Calculated properties

G-phase Nb6Ni16Ge7 by DFT (r2SCAN) → DOS at the Fermi level 0.64 per eV per atom
Ta3MoSe2S6 [Imm2] by r²SCAN+rVV10 → mean Bader charge on tantalum atoms 1.85 e, mean Bader charge on molybdenum atoms 1.13 e, mean Bader charge on selenium atoms -0.59 e, mean Bader charge on sulfur atoms -0.91 e
Li6Eu2P5 [I4/mmm] by DFT (r2SCAN) → interband contribution to ε_2 at 3 eV 7.8, interband contribution to ε_2 at 5 eV 8.4
Sr2CaPaO6 [P21/c] by DFT (r2SCAN) → saturation magnetisation μ_0M_s 0.074 T, spin polarization at the Fermi level -99 %
V2ZnAl [P4/mmm] by DFT (r2SCAN) (remark: elastically unstable) → crystallographic density D_x 5.68 g/cm3
CaMgTl2 [Fm-3m] by DFT (r2SCAN) → shortest Ca–Tl bond length 3.23 Å, shortest Mg–Tl bond length 3.23 Å
KBeSnCl5 [C2/c] by r²SCAN+rVV10 → shortest Be–Cl bond length 2.03 Å, shortest Sn–Cl bond length 2.69 Å, shortest K–Cl bond length 2.98 Å
Ca2IrPt3Ge4 [P-4m2] by DFT (r2SCAN) → L* value 81, color coordinate a* -5, b* 10, CIELAB chroma 12
CsTl2AsCl6 [R-3] by r²SCAN+rVV10 → energy separation between the two highest valence bands 0.47 eV
TaFe4In [F-43m] by DFT (r2SCAN) → unscreened free-electron (Drude) plasma energy 2.31 eV, position of the lowest plasmon resonance 16.02 eV, solar absorptance of an opaque sample 41 %, visible transmittance T_vis at a film thickness of 10 nm 19 %, ⟨ε_2^inter⟩ (800–2500 nm) 48
Th6Mg23 [Fm-3m] by DFT (r2SCAN) → Mg–Mg nearest-neighbor distance 2.92 Å, shortest Th–Mg bond length 3.46 Å
AgCrSnS3 [Cmcm] by DFT (r2SCAN) → elastic constant C44 20.0 GPa, elastic constant C55 30.6 GPa, elastic constant C66 24.2 GPa
Li3Fe3CrO8 [C2/m] by r²SCAN+U → net spin moment 0.20 μB/atom
Eu2ZnSi2O7 [P-421m] by DFT (r2SCAN) → shortest Si–O bond length 1.60 Å, shortest Zn–O bond length 1.94 Å, shortest Eu–O bond length 2.54 Å
Fr2NaCmF6 [Fm-3m] by r²SCAN shifted to the HSE06 gap → zero-frequency electronic refractive index 1.56, high-frequency relative permittivity 2.43, real refractive index (589 nm) 1.57, Abbe number 80, photon energy hν at the 1 per micron onset of direct absorption 7.79 eV, calculated E_onset − E_g 1.63 eV
CaPtSi2 [Cmcm] by DFT (r2SCAN) → electric field gradient V_zz at Ca 1.73 ×10²¹ V/m², electric field gradient asymmetry η at the calcium nucleus 0.07, magnitude of C_Q(Ca) 1.71 MHz, position of the highest-frequency peak in the calcium NQR spectrum 0.366 MHz